First-principles data

the surface reaction CH3C(CH)NC(CH3)(O)NC(CH2)CH2_ads → CH3C(CH)NC(CH3)NC(CH2)CH2_ads + O_ads on single-crystal Cu(111) was studied in optB88-vdW//rev-vdW-DF2 (remark: the same calculation in rev-vdW-DF2 missed its lab check), where its intrinsic activation energy of the surface step, from the adsorbed reactant equals 0.31 eV.
the splitting of surface-bound PO into adsorbed oxygen and phosphorus atoms on Rh(211) was studied in rev-vdW-DF2 (remark: this method missed its lab check), where its intrinsic activation energy of the surface step, from the adsorbed reactant equals 0.92 eV.
the surface reaction CH3C(CH2)CC(CH2)CH3_ads → CH3C(CH)CC(CH2)CH3_ads + H_ads on single-crystal Ru(10-11) was studied in RPBE//rev-vdW-DF2, where its intrinsic activation energy of the surface step, from the adsorbed reactant equals 0.27 eV.
the surface reaction SiBrCl2_ads → SiCl2_ads + Br_ads on C54-type TiSi2(131) terminated by both Si and Ti atoms (axis convention a < b < c) was studied in RPBE//rev-vdW-DF2, where its intrinsic activation energy of the surface step, from the adsorbed reactant equals 0.04 eV.